DFT results

Formula; Space group; Case; Functional; Calculated band gap [eV]
tetragonal MoWSi4; P4/mmm, tetragonal; -; HISS; 0.0
monoclinic Ta3NbAsBi3; Cm, monoclinic; -; HISS; 0.0
triclinic manganese(II) orthovanadate; P-1, triclinic; cell parameters taken from Zn3V2O8; PBEsol+DMFT; 2.0
orthorhombic Ni2HfLa; Amm2, orthorhombic; -; PBEsol; 0.0